Calculated properties

GGA-PBEsol run on MoZr2 (P-3m1) finished: average DOS within approximately ±0.2 eV of the Fermi level = 1.245 states/eV per atom, direction-averaged Drude plasma frequency = 4.490 eV, unscreened plasma energy in the basal plane = 4.138 eV, c-axis unscreened plasma energy = 5.121 eV, orientation-averaged ρλ product = 9.815 10⁻¹⁶ Ω m², resistivity–mean free path product in the basal plane = 10.94 10⁻¹⁶ Ω m²
PET-OMat-S (machine-learned potential) run on Ge3Hf2Mn3Sc (Amm2) finished: formation energy per atom = -0.6 eV per atom
r²SCAN run on ordered In0.2Sc0.2Al0.6N (R3m), -2.4% [0001] uniaxial strain finished: lowest optical-branch frequency at the BZ center (negative for an imaginary mode) = 69.84 cm⁻¹, ε∞ (isotropic average) = 5.211, direction-averaged n(0) = 2.283, double refraction (ne − no) = -0.051
r²SCAN run on AlOPTe3 (P1) (remark: doubtful) finished: ε∞ (isotropic average) = 7.359, direction-averaged n(0) = 2.713
r²SCAN run on AuBr2Cs2IRb2 (Cmmm) finished: largest normal-mode wavenumber at the simulation cell's Brillouin-zone center = 81.82 cm⁻¹, mixing enthalpy with respect to Cmmm Cs2Rb2AuBr3 and Cmmm Cs2Rb2AuI3 = 9.843 meV atom⁻¹
MN12-SX run on Mg3BN3 (P4/mmm), +1.6% biaxial strain in the (001) plane, other dimensions held finished: calculated lowest direct bandgap = 1.456 eV
r²SCAN run on Al3Ni2 (Immm), (100) in-plane biaxial strain of -2% finished: first-shell Al bond distance (max.) = 2.992 angstrom, εzz (z normal to the (100) plane) = 2.033 %
HSE run on Ca2SrWO6 (C2/m) finished: formation energy per atom = -2.7 eV per atom
GGA-PBEsol run on LaRhP (I41md), -2.4% uniaxial strain along [110] finished: average DOS within approximately ±0.2 eV of the Fermi level = 0.532 states/eV per atom, strain energy per atom = 4.292 meV atom⁻¹, uniaxial stress (tension positive) = -2.971 GPa
SevenNet-l3i5 (machine-learned potential) run on ordered Mg0.2Zn0.8Se0.4Te0.6 (I-4m2), +1.2% [001] uniaxial strain finished: atomic volume = 28 Å³/atom
GGA-PBEsol run on AsB4InPSb3 (P1) finished: empirical Vickers hardness estimate = 11.05 GPa, polycrystalline P-wave velocity = 5.787 km s⁻¹, vt (polycrystal) = 3.529 km s⁻¹, Debye temperature from elastic constants = 444.5 K
GGA-PBEsol run on Ge4Ir3Pt (P4/mmm) finished: compression modulus = 208 GPa
GGA-PBEsol run on Ca4MgSe5 (R-3m) finished: ε(0) = 13
LDA run on CsLiNaP (R3m) finished: formation energy per atom = -0.4 eV per atom
vdW-DF2 run on ordered Ba0.5Sr0.5TaO3 (P4/mmm), +3.6% [001]/[110] shear strain finished: average DOS within approximately ±0.2 eV of the Fermi level = 0.282 states/eV per atom, strain energy per atom = 3.504 meV atom⁻¹, shearing stress (τ) = 2.208 GPa
r²SCAN run on O8PbSi3 (P2/m) finished: atomic volume = 9 Å³/atom
SevenNet-0 (machine-learned potential) run on B2BaS5Sr (P1) finished: GH = 7.08 GPa, VRH Young's modulus = 19.04 GPa, largest normal-mode wavenumber at the simulation cell's Brillouin-zone center = 827.2 cm⁻¹, Hill-averaged Poisson ratio = 0.344, polycrystalline P-wave velocity = 3.315 km s⁻¹, vt (polycrystal) = 1.617 km s⁻¹
SG4 run on Cu2AuIn2 (P3m1) finished: atomic volume = 17 Å³/atom
r²SCAN run on Ni3Pb (Pm-3m), fixed Pt3Pb cell finished: average DOS within approximately ±0.2 eV of the Fermi level = 0.664 states/eV per atom, mean Fermi speed = 3.347 10⁵ m/s, near-EF spin polarization = -27.13 %, maximum local spin moment = 0.642 Bohr magnetons
PET-OMAD-S (machine-learned potential) run on ordered Mg0.5Cd0.5I (P63/mmc) finished: atomic volume = 38 Å³/atom
r²SCAN run on Mg3SeSnTe3 (Pmm2) finished: lowest optical-branch frequency at the BZ center (negative for an imaginary mode) = 17.23 cm⁻¹, ε∞ (isotropic average) = 6.092, direction-averaged n(0) = 2.468
SevenNet-l3i5 (machine-learned potential) run on A15 IrTi3, (001) in-plane biaxial strain of +2.4% finished: strain energy per atom = 8.522 meV atom⁻¹, average in-plane stress (tensile positive) = 3.665 GPa
SevenNet-l3i5 (machine-learned potential) run on Pb5Rh4Sn3 (P-43m), -1.2% [110] uniaxial strain finished: lowest optical-branch frequency at the BZ center (negative for an imaginary mode) = 29.59 cm⁻¹
MACE-MPA-0 (machine-learned potential) run on CoRu5Ta2 (I4/mmm) finished: atomic volume = 15 Å³/atom
PET-OMAD-S (machine-learned potential) run on HgZn3Se4 (P3m1) finished: lowest optical-branch frequency at the BZ center (negative for an imaginary mode) = 25.09 cm⁻¹, average lattice thermal conductivity at 300 K = 1.423 W/mK, in-plane (⊥ c) lattice thermal conductivity at 300 K = 1.847 W/mK, c-axis κ_lat at 300 K = 0.574 W/mK, direction-averaged lattice contribution to the thermal conductivity at 300 K with every element isotopically pure = 1.459 W/mK
GAM run on As2Mg6NP (Fm-3m) finished: GH = 39.10 GPa, VRH Young's modulus = 97.05 GPa, C11 = 130.1 GPa, C12 = 28.64 GPa, C44 = 32.81 GPa, Hill-averaged Poisson ratio = 0.241
MACE-MPA-0 (machine-learned potential) run on CuPPd (F-43m) finished: GH = 33.19 GPa, VRH Young's modulus = 90.83 GPa, C11 = 158.7 GPa, C12 = 93.04 GPa, C44 = 33.44 GPa, Hill-averaged Poisson ratio = 0.368
MACE-MPA-0 (machine-learned potential) run on ordered Sn2.5Si0.5Pb2 (R3m) (remark: without LO-TO splitting) finished: highest-frequency Γ mode without LO–TO splitting = 269 cm⁻¹
rMS-RPBEl run on ordered Hf0.5Zr0.5MoSi (Cm) finished: formation energy per atom = -0.5 eV per atom
SevenNet-0 (machine-learned potential) run on F4O3SeY4 (I4mm) (remark: doubtful: the cell and its end members may not have kept one structure) finished: mixing enthalpy with respect to P4/nmm YOF and P4/nmm YSeF = 192.1 meV atom⁻¹
HSE run on CoPtSe4 (P2/m) finished: average DOS within approximately ±0.2 eV of the Fermi level = 0.231 states/eV per atom
r²SCAN run on CrTi2V3 (R-3m) finished: calculated band gap = 0.0 eV